Compound	Method	Remark	Result
a single W adatom on Cu(100) with Ta in a quarter of its top layer	r2SCAN+rVV10	not checked against measurements; a lower site may have been missed; the adatom is metastable, as it's lower once it enters or rearranges the surface; it may sink or react before it hops; the adatom is partly embedded, or the surface buckles under it; probably depends on the cell's size; the added element's arrangement is assumed	lowest hopping diffusion barrier 0.573 eV
a single Fe adatom on W(110)	GGA-PBEsol	the same calculation in r2SCAN+rVV10 missed its lab check on barriers	lowest hopping diffusion barrier 0.589 eV
isolated Na atom on 2×1-reconstructed Si(100) with each dimer atom capped by one Cl	rev-vdW-DF2	the same calculation in r2SCAN+rVV10 missed its lab check on barriers	lowest hopping diffusion barrier 0.562 eV
isolated W adatom on Ta(110) with 25% Ir in the top layer	GGA-PBEsol	not checked against measurements; the added element's arrangement is assumed	lowest hopping diffusion barrier 1.885 eV; E_a for exchange with a surface atom 1.293 eV
O monomer on Ru(10-10)	RPBE	the same calculation in r2SCAN+rVV10 missed its lab check on barriers; the slab's magnetism may be an artefact	lowest hopping diffusion barrier 0.418 eV